Computed values

| crystal | space group | system | functional | remark | result |
|---|---|---|---|---|---|
| Ba3Ti2MnO9 | P-3m1, no. 164 | neutral Ti-on-Ba antisite defect (site 1 of 2), 45-atom host supercell | vdW-DF-C09 | doubtful: the moment doesn't fit the electron count, so bands are partly filled on this k-mesh | calculated widest gap near the Fermi level 1.024 eV; calculated gap between filled and empty levels 0.000 eV |
| (10-10)-oriented Mg5In surface | R32, no. 155 | d_slab = 9.5 Å | r2SCAN+SOC | doubtful: it includes the strain energy of another functional's geometry | surface energy 0.74 J/m2 |
| Y3Pt2Zn9 | C2/m | neutral Zn vacancy (9-fold site), 28-atom cell | DFT (r2SCAN) | - | density of states within about 0.4 eV of the Fermi level 0.477 states/eV per atom |
| Mg5Zn3O8 | P3m1 | Li substituting for Mg (site 1 of 5), 1 in 15 | HSEsol | - | calculated widest gap near the Fermi level 3.006 eV; calculated gap between filled and empty levels 0.203 eV; net spin moment of the cell 1 μB; largest spin moment on one atom 0.223 μB |
| Te (tellurium) | Pm-3m, no. 221 | (110)-oriented surface, d_slab = 8.9 Å | DFT (r2SCAN) | - | surface energy 0.30 J/m2 |
| PtAgBi2 | P-3m1, no. 164 | - | SOGGA | - | volume 23.5 Å³/atom |
| InAl3As3Sb | C2 | neutral As vacancy (next to 2 Al and 2 In), 48-atom cell | hybrid DFT (HSE06) | doubtful | calculated widest gap near the Fermi level 0.513 eV |
| Ca2Al2Se5 | P-3m1, no. 164 | Te-for-Se substitution (6-fold site), substitution level 1/20 | r2SCAN+D4 | - | calculated widest gap near the Fermi level 1.120 eV; calculated gap between filled and empty levels 1.120 eV |
| SrS3 (strontium trisulfide) | Aea2, no. 41 | (100)-oriented surface, d_slab = 16.9 Å | MS-B86bl | - | calculated band gap 1.65 eV |
| YB6 (yttrium hexaboride) | Pm-3m, no. 221 | Bi-for-Y substitution, substitution level 1/8 | DFT (r2SCAN) | - | substitution energy 6.71 eV |
| FePd2Au | P4/mmm, no. 123 | - | DFT (PBEsol) | - | bulk modulus 188 GPa |
| Rh | R-3m | - | rev-vdW-DF2 | - | density of states within about 0.2 eV of the Fermi level 1.500 states/eV per atom; mean Fermi velocity 4.084 10⁵ m/s |